| Crystal | System | Functional | Remark | Switching barrier E_b [meV per formula unit] | ΔE between final and initial polarization states, E_final − E_initial, with dopants kept on their original sites [meV per formula unit] | Half the switched polarization along c [μC/cm2] |
|---|---|---|---|---|---|---|
| polar orthorhombic (Pca21) ZrO2 with Gd on 6.25% of the cation sites, Ce on 3.12% of the cation sites and compensating vacancies on 1.56% of the O sites | stress-free, one quasi-random Zr29Gd2CeO63 cell, uniform polarization reversal with oxygen crossing the cation planes, through Pbcm | r²SCAN | not checked against measurements | 139.3 | 16.5 | 69.4 |